crystal & symmetry & case & method & nearest-neighbor Zn-O distance (charge state -2) [Å] \\
\hline
α-TeO2 & P41212 & interstitial Zn & DD-RSH-CAM & 1.91 \\